compound, system, method, remark, result
Cd1 Te1, Ru replacing Cd, HSE, -, q_min (lowest stable charge state) -1 e
O2/NiAl(100) (Al-terminated), -, detailed balance with unit sticking on optB88-vdW//rev-vdW-DF2, "the same calculation in rev-vdW-DF2 missed its lab check on binding energies; some starts fell apart, so it may be short-lived", log₁₀ of the desorption rate coefficient in s⁻¹ at 200 °C -26.9; log₁₀ of the desorption rate coefficient in s⁻¹ at 300 °C -19.4; log₁₀ of the desorption rate coefficient in s⁻¹ at 400 °C -14.2